Simulation summary

When a 2D sheet of BP [No. 187] (3 layers) is calculated with rev-vdW-DF2, the mean distance to the nearest neighbour is 1.855 Å, the height between the outermost atoms is 7.260 Å and the mean spacing of the layers is 3.623 Å.

When TiTa$_{2}$C$_{3}$ (010) [No. 71] (8.9 Å film) is calculated with PBE, the mean distance to the nearest neighbour is 2.133 Å, the distance between the film's outermost nuclei is 6.779 Å and the shortest distance between two atoms is 2.050 Å.

When PdSi (001) [No. 129] (15.1 Å film) is calculated with PBE, the mean distance to the nearest neighbour is 2.465 Å, the distance between the film's outermost nuclei is 13.25 Å and the shortest distance between two atoms is 2.389 Å.

We ran PBEsol on NbAs (100) [No. 109] (6.9 Å film) and found that its mean distance to the nearest neighbour is 2.540 Å, its distance between the film's outermost nuclei is 5.532 Å and its shortest distance between two atoms is 2.465 Å.